DFT results

Within HSE06 on r²SCAN geometries, an O atom (neighbours Ga at 1.83 Å (which has 3 O), Ga at 1.87 Å (4 O), Zn at 1.94 Å (4 O); 2.93 Å from the defect) at an O vacancy (charge +1; the missing O was bonded to 2 In and 1 Ga; nearest metals Ga at 1.8 Å, In at 2.3 Å, In at 2.4 Å, Ga at 3.2 Å and In at 3.4 Å) in amorphous InGaZnO4 of low density (5.24 g/cm³) (remark: not checked against measurements; a learned potential made the glass; this form is never the stable one in HSE06) is found to have a one-third of the trace of the ¹⁷O hyperfine tensor of -60.5 MHz, a ¹⁷O hyperfine coupling A_xx (smallest-magnitude principal value) of -47.7 MHz, a principal value of A(¹⁷O) with the second-largest magnitude of -48.1 MHz and a ¹⁷O HFC tensor principal value of greatest magnitude of -85.6 MHz.